| Crystal | Symmetry | Case | Functional | Remark | Result | observed |
|---|---|---|---|---|---|---|
| monoclinic HfZr₂N₃ | #8 | neutral N vacancy (site 1 of 6), 36-site supercell | r2SCAN+D3(BJ)-ATM | - | electronic density of states near the Fermi level (within about 0.4 eV) 0.275 states/eV per atom | - |
| rhombohedral ordered SrClBr₀.₅I₀.₅ | #160 | - | PET-MAD-S 1.6 (machine-learned potential) | - | cell volume per atom 34.4 Å^3/atom | - |
| trigonal SnGeSi | #156 | neutral Si-on-Sn antisite defect (next to 1 Ge and 3 Si), 24-site supercell | TPSS | doubtful | electronic density of states near the Fermi level (within about 0.4 eV) 0.044 states/eV per atom | - |
| monoclinic InNbP₂Br₂ | #6 | 2D sheet, 2L | HSE06@PBE | - | calculated lowest direct band-gap energy E_dir 1.352 eV | - |
| tetragonal Co₂NiSi₆ (100) surface | #139 | 7.6 Å thick film | MACE-MPA-0 (machine-learned potential) | - | surface energy σ 1.47 J m-2 | - |
| trigonal BaCa₂F₆ | #164 | - | HSE06@PBE | - | calculated band gap 8.90 eV | - |
| orthorhombic Al₃P₂As (100) surface | #31 | 5.9 Å thick film | DFT-PBE | - | calculated lowest direct band-gap energy E_dir 0.582 eV | - |
| beta-CdH₂O₂ | - | - | r2SCAN+rVV10 | - | harmonic average of the effective mass of holes over crystal directions 1.137 m_e | - |
| GeS | - | sheet | DFT-PBE | - | a 3.672 Å; lattice parameter b 4.435 Å; average nearest-neighbour interatomic distance 2.417 Å; thickness between the outermost atoms 2.543 Å; average bond length from Ge to its 3 closest atoms 2.454 Å | - |
| orthorhombic TaWSi₄ | #65 | - | DFT-PBE | - | electronic density of states near the Fermi level (within about 0.2 eV) 0.229 states/eV per atom | - |
| AuAg₃ | - | slab model of the (0001) surface, about 9 Å thick, with platinum in place of the outermost silver | DFT-PBE | doubtful | electronic density of states near the Fermi level (within about 0.2 eV) 0.389 states/eV per atom | - |
| monoclinic ordered Ge₀.₅Sn₀.₅O₂ | #5 | - | DFT (r2SCAN) | - | calculated band gap 3.25 eV | - |
| orthorhombic Na₂ZnS₂ | #72 | neutral S vacancy, 30-site supercell | DFT-PBEsol | - | calculated largest gap near E_F 1.596 eV; calculated E_gap (HOMO-LUMO) 1.596 eV | - |
| monoclinic Sn₃PtSe₈ | #12 | 2D sheet, 1L | LAK | - | calculated lowest direct band-gap energy E_dir 1.375 eV | - |
| orthorhombic ordered PbS₀.₅Te₀.₂₅Se₀.₂₅ | #42 | - | DFT (LDA) | - | harmonic average of the effective mass of holes over crystal directions 0.134 m_e | - |
| PbSi2Ge3 | Imm2 | (010) surface, 12.2 Å film | DFT-PBEsol | - | work function φ 4.70 eV | - |
| baddeleyite-type TiO₂ (010) surface | - | 7.3 Å thick film | DFT-PBEsol | - | average nearest-neighbour interatomic distance 1.837 Å; film thickness (nucleus to nucleus) 6.967 Å; shortest nearest-neighbor distance 1.807 Å | - |
| rhombohedral Mo₂N (11-20) surface | #166 | 5.8 Å thick film | DFT (LDA) | - | electronic density of states near the Fermi level (within about 0.2 eV) 0.733 states/eV per atom | - |
| Os | P63/mmc | Co substituting for Os, 1 in 36 | DFT (r2SCAN) | - | electronic density of states near the Fermi level (within about 0.4 eV) 0.589 states/eV per atom | - |
| orthorhombic BAl₂As₂Sb (100) surface | #44 | 7.8 Å thick film | DFT-PBEsol | - | valence band maximum below the vacuum level 5.26 eV | - |
| Cu2CoSiS4 | I-42m | neutral Si-on-Cu antisite, 32-atom cell | DFT (LDA) | not the ground state | electronic density of states near the Fermi level (within about 0.4 eV) 0.453 states/eV per atom; near-E_F spin polarization -91.00 %; total magnetic moment per cell 8.992 μ_B; maximum spin magnetic moment on a single atom 1.851 μ_B | - |
| orthorhombic KCl | #71 | Se on the Cl site, (110)-oriented, in-plane biaxial strain of -1%, 1 of 16 sites doped | PBE0 | - | calculated largest gap near E_F 3.267 eV; calculated E_gap (HOMO-LUMO) 2.482 eV; total magnetic moment per cell 1 μ_B; maximum spin magnetic moment on a single atom 0.518 μ_B | undoped KCl (Fm-3m): band gap = 8.7 eV (single crystal, direct) |
| orthorhombic ordered Hf₀.₄Ti₀.₆N (001) surface | #71 | 15.3 Å thick film | DFT-PBE | doubtful: it includes the strain energy of another functional's geometry | surface energy σ 2.87 J m-2 | - |
| trigonal ordered Sn₀.₂₅Ge₀.₇₅ | #156 | P on the Sn site, doped with 25% phosphorus | DFT-PBE | - | electronic density of states near the Fermi level (within about 0.4 eV) 0.238 states/eV per atom | - |
| tetragonal MgFe₂O₃ | #139 | - | DFT-PBEsol | - | calculated band gap 0.00 eV | - |
| trigonal CoPtNi (11-20) surface | #156 | 5.2 Å thick film | DFT-PBEsol | - | work function φ 4.86 eV | - |
| Bi₃SbSe₆ | - | 2D sheet | DFT-PBE | - | electron affinity (EA) 4.99 eV | - |
| monoclinic ordered Cs₀.₅Rb₀.₅GeBr₃ | #6 | neutral Ge vacancy (site 2 of 2), 30-site supercell | DFT-PBEsol | - | average outward relaxation of the first-neighbor shell around the defect -0.245 Å; maximum atomic displacement in the host lattice 1.766 Å | - |
| cubic ordered Hf₀.₅Zr₀.₅Mo₂ | #216 | - | PBEsol+SOC | - | electronic density of states near the Fermi level (within about 0.4 eV) 0.638 states/eV per atom | - |
| monoclinic ordered Hf₀.₅Ti₀.₅O₂ (010) surface | #7 | 5.3 Å thick film | hybrid DFT (HSE06) | - | valence band maximum below the vacuum level 9.10 eV | - |
| monoclinic TaWS₃Se | #12 | 2D sheet, 1L | PBE+D3(BJ) | doubtful | work function φ 5.54 eV | - |
| orthorhombic Sr₃P₄ (010) surface | #43 | 8.6 Å thick film | rSCAN | - | valence band maximum below the vacuum level 3.31 eV | - |